Simulation summary

| Compound | Symmetry | Theory | Result |
|---|---|---|---|
| BaCaMg2Si2 | P-3m1 | r2SCAN | colour parameter L* 73; CIELAB a* (+ red, − green) 3; colour coordinate b* -1; chroma C* 3 |
| SrGdFe4C4 | P4/mmm | r2SCAN | maximum ρλ over the transport axes 43.3 ×10⁻¹⁶ Ω m²; spin polarization of the current 0.0 % |
| C17H11MnN5S2 | C2/c | r²SCAN+rVV10 | 1s orbital population per H atom (occupied states) 0.6; centroid of the occupied H 1s PDOS (E_VBM = 0) -6.84 eV; 3p orbital population per S atom (occupied states) 4.3; centroid of the occupied S 3p PDOS (E_VBM = 0) -2.65 eV |
| C6H4Br2ClN | P21/c | r²SCAN+rVV10 | E_above_hull 262 meV/atom; E_coh 4.66 eV atom⁻¹; mass density 2.51 g cm⁻³ |
| Na3HPo | Pm-3m | r2SCAN | 1s orbital population per H atom (occupied states) 1.6; centroid of the occupied H 1s PDOS (E_VBM = 0) -2.26 eV; 6p orbital population per Po atom (occupied states) 5.3; centroid of the occupied Po 6p PDOS (E_VBM = 0) -0.96 eV |
| CoSnS | P21/c | r2SCAN | cell volume per atom 16.5 Å³/atom |
| CdHfCl6 | P-31c | r²SCAN+rVV10 | cell volume per atom 26.5 Å³/atom |
| VCrCo | P4/nmm | r2SCAN | average Bader volume per V atom 10.5 Å3; average Bader volume per Cr atom 12.9 Å3; average Bader volume per Co atom 13.1 Å3 |
| Ta2MoCo9 | P4/mmm | r2SCAN | Ta-projected spin moment magnitude from a calculation with spin-orbit coupling 0.25 Bohr magnetons; Mo-projected spin moment magnitude from a calculation with spin-orbit coupling 0.36 Bohr magnetons; net spin magnetisation including spin-orbit coupling 4.62 μB per formula unit |
| SrAgCuSe2 | C2/m | HSE06 | computed minimum direct band gap 1.29 eV; computed band gap including spin-orbit coupling 1.27 eV |
| MnIr2Al3 | P4/mmm | r2SCAN | bulk elastic modulus 169 GPa |
| BaLaNi2Sb2 | P-3m1 | r²SCAN+rVV10 | C11 121 GPa; C12 74.8 GPa; C13 41.8 GPa; C33 101 GPa; C44 36.0 GPa; C14 -0.8 GPa |